Crystal & Space group & Case & Method & Remark & Result \\
\hline
2H-WS2 (P63/mmc) with As on 6.25% of the S sites (2.3×10²¹ cm⁻³) & - & bulk layered crystal, periodic array of neutral dopants, at the undoped r2SCAN+rVV10 lattice, no spin-orbit coupling & r2SCAN on r2SCAN+rVV10 geometries & the same calculation in HSE06 missed its lab check & calculated shift in band-gap energy when the undoped host is given as many holes, balanced by a uniform negative background charge 0.021 eV; optical mass m$_{opt}$ with the acceptors replaced by host atoms and jellium at the same hole count 0.862 m₀; unscreened Drude plasma frequency of the pure host with equivalent jellium-compensated hole doping 1.92 eV \\
[RuO(H$_{2}$O)$_{5}$]2+ in water & - & octahedral, spin multiplicity 3 & B3LYP-D4/C-PCM with 12 explicit outer waters & - & d$_{avg}$(Ru=O) 1.746 Å; ⟨r(Ru–OH2)⟩ 2.106 Å; mean number of H-bonds donated by the solute to the outer waters 10; ⟨n$_{HB}$⟩ accepted from outer-shell waters 1.3 \\
cubic lithium aluminide (LiAl) & Fd$\bar{3}$m, No. 227 & chemical (antisite) disorder, long-range atomic order 0.00, ordered limit 1, random limit 0 & r2SCAN on PBEsol geometries & a cell changed shape, which a film might not allow & DOS at E$_{F}$ 0.29 states/(eV atom); ΔE per atom with respect to the ideal crystal 0.103 eV/atom \\
Si0.5Ge0.5(100)-(2×1), with one H on each dimer atom, after adsorbing 2.4 HCl per nm² & - & removal of one surface atom as GeH2(g), 1.23 nm² cell & rev-vdW-DF2//r2SCAN+rVV10 & not checked against measurements; a rebuilt layer, which a real surface needn't reach; an upper bound; one random arrangement of the alloy & lowest removal energy found among the sites, with any ligands supplied by the surface 2.56 eV \\
gas-phase reaction BH3 + H2O → BH2(OH) + H2 & - & - & PBE0-D3(BJ) & - & molar enthalpy of reaction, Δ_rH_m, at 298 K -132.8 kJ mol⁻¹; ΔrS(298 K, 1 bar) -16 J/(mol K) \\
P21/c-phase ZrO$_{2}$ doped with tin (3.12% of cations) and containing uncompensated oxygen vacancies (3.12% of oxygen sites) & - & fully relaxed Zr$_{31}$SnO$_{62}$ supercell, one special quasi-random structure & r2SCAN+rVV10 & - & β 99.2 degrees; cell volume per cation 35.11 Å³ \\
GaEt3 adsorbed on a free monolayer of MoS2, with one top S in 16 missing & - & intact molecule, surface coverage 0.72 nm^-2 & r2SCAN+rVV10 & - & min. nonbonded d(Ga···S), Ga in adsorbate, S in surface 3.05 Å \\
non-crystalline HfO$_{2}$ with 6.7 surface OH groups per square nanometer & - & reaction HfCl4 → HfCl3* + Cl* at a full inhibitor layer of 2,2,6,6-tetramethyl-3,5-heptanedione (enol) (bound by Hthd + OH* → C11H19O2* + H2O; 1.7 per nm²), 1.19 nm² surface unit cell & HSE06-D3(BJ)//r2SCAN+rVV10 & not checked against measurements; from a constrained structure, not a true saddle; one patch of a glass that a learned potential made; the top may be a constrained point on the way into the layer & TS energy relative to separated reactants 0.73 eV; change in transition-state energy on inhibition, inhibited minus uninhibited, most favourable site on each surface 3.09 eV \\
reaction SiHI* → SiI* + H* on tetragonal WSi2(112) & - & - & non-spin-polarized r2SCAN+rVV10//rev-vdW-DF2 in VASP & the same calculation in rev-vdW-DF2 missed its lab check; these minima needn't be the lowest & activation barrier of the forward step, referenced to the local minimum just before the saddle point 0.065 eV; reverse activation energy relative to the adjacent product-side local minimum 0.115 eV \\
surface dissociation step N$_{2}$(ad) → 2 N(ad) on ruthenium(10$\bar{1}$5) & - & - & rev-vdW-DF2 & - & N–N distance at the transition state (breaking bond) 1.80 Å; abs(ν$_{imag}$) at the TS, rigid slab 500 cm⁻¹; q$_{Bader}$(ads) at the TS -1.33 e; ΔZPE‡ (forward) -0.04 eV \\
dimerized Si(100)-(2×1) surface saturated with one H atom per dimer atom & - & HfCl4 adsorbed on a full inhibitor layer of butylphosphonic acid (bound by BuPO3H2 + H* → PC4H10O3* + H2; 5.1 per nm²), less one molecule per cell,, 1.18 nm² surface unit cell & transition-state theory on r2SCAN+rVV10 & not checked against measurements; with estimated vibrations & Arrhenius activation energy of molecular desorption at 250 °C 0.98 eV; log10(ν$_{des}$ / s⁻¹) for desorption of the intact molecule at 250 °C 17.4; base-10 logarithm of the rate constant for desorption of the intact molecule in s⁻¹ at 150 °C 5.7; base-10 logarithm of the rate constant for desorption of the intact molecule in s⁻¹ at 250 °C 7.9; base-10 logarithm of the rate constant for desorption of the intact molecule in s⁻¹ at 350 °C 9.4 \\
surface reaction Al(CH$_{3}$)$_{2}$ClI(ads) + ScI$_{2}$(ads) → Al(CH$_{3}$)ClI(ads) + Sc(CH$_{3}$)I$_{2}$(ads) on Al/Sc-terminated Al$_{3}$Sc(111) & - & - & RPBE//rev-vdW-DF2 & close to its periodic image, so may depend on the cell's size; the barrier may be too low, as DFT didn't follow the whole path; a lower minimum lies just before the saddle; only an estimate, as no saddle converged & activation energy relative to the separately adsorbed reactants 1.18 eV \\